Calculated properties

compound  case  method  remark  result
amorphous SiO₂ surface with 4.1 OH groups per nm²  band of the symmetric N-C stretch of CH3 bonded to N (mixed with the rock of CH3 bonded to N; 2 modes per cell) at the reacting site before the step O-H* + O-Hf(C5H5)(NMe2)2* → (O)2Hf(C5H5)(NMe2)* + HNMe2 (earlier: HfCp(NMe2)3 binds at O-H and loses NMe2 as HNMe2), computational cell 1.5 nm² in area  rev-vdW-DF2  such values missed their lab check in r2SCAN+rVV10; one small patch, and a learned potential made the glass  ω_harm (intensity-weighted mean) 918 1/cm
InGaZnO₄ in the amorphous phase  10 non-hydroxyl O atoms (those within 4 Å of the defect) at interstitial H (charge +1; as a hydroxyl; nearest metals In at 2.6 Å, In at 2.6 Å, In at 2.8 Å, Ga at 3.3 Å and In at 3.3 Å)  r²SCAN  not checked against measurements; a learned potential made the glass; without the cell's charged background, about 0.2 eV higher per unit of positive charge  average initial-state O 1s BE shift vs. the same atoms in the defect-free cell 0.16 eV